DFT results

Task: estimate the DFT-PBE result for a nanosheet of WMoTeSe3 (remark: doubtful: it includes the strain energy of another functional's geometry).
Answer: mixing enthalpy ΔH_mix with respect to WMoTe4 and WMoSe4 in the same 2D structure 9.390 meV per atom